DFT results

Within a mean-field microkinetic model on r2SCAN+rVV10//rev-vdW-DF2 (worse than guessing on published processes), thermal ALD of Mo on Mo(321) from MoCl4, then O2, then H2 (doses: 10 Pa for 2 s then 100 Pa for 10 s then 100 Pa for 10 s, with 5 s purges) (remark: this model missed its lab check; every site acts as a step edge in the model; saturation is unsure, as dense layers rebuild the surface; no growth of Mo, with solid MoO2 favoured; that may be false, as this functional puts deposition too far uphill) is found to have a net Mo GPC at 100 °C of 0.00 atoms/nm² and a net Mo GPC at 200 °C of 0.00 atoms/nm².